First-principles data

FeSi-type cobalt monogermanide, In$_{\mathrm{Ge}}$ center, substituted fraction x = 1/16 / LDA (remark: doubtful) / total spin moment per cell: 0.001 μ_B / maximum site-projected spin moment: 0.000 μ_B
rocksalt sodium fluoride [Fm-3m], Zn$_{\mathrm{Na}}$ center, substituted fraction x = 1/16 / GGA-PBE / total spin moment per cell: 1 μ_B / maximum site-projected spin moment: 0.449 μ_B
hexagonal gallium(III) nitride, V$_{\mathrm{Ga}}^{0}$ center, supercell size: 36 atoms / GGA-PBE (remark: doubtful) / total spin moment per cell: 3 μ_B
ZrGeSi4N8 [C2/m], neutral Zr vacancy, 56-atom cell / PW91 (remark: doubtful: the moment doesn't fit the electron count, so bands are partly filled on this k-mesh) / total spin moment per cell: 3.6 μ_B / maximum site-projected spin moment: 0.497 μ_B